First-principles data

| Crystal | Symmetry | System | Theory | Distance between Cu and its nearest neighbor Sb in the -1 charge state [Å] | off-center distance of the Cu dopant, charge state -1 [Å] |
|---|---|---|---|---|---|
| GaAlSb2 (gallium aluminum antimonide) | #115 | Cu dopant on a Ga site, an ordered alloy | r²SCAN+rVV10 | 2.52 | 0.01 |